With r2SCAN on HSE06 geometries, we obtain for a silicon vacancy paired with the hydrogen interstitial in quartz (SiO2) (space group P3221, trigonal) (charge -2, spin 1/2, about C1 symmetry, nucleus: O with 2 Si at 1.60 to 1.81 Å, part of the defect, 2.49 Å from the atom with the most spin) a ¹⁷O quadrupolar coupling constant CQ of -6.31 MHz and a ∫(ρ↑ − ρ↓) dV over the atom's Voronoi cell of 0.034 electrons.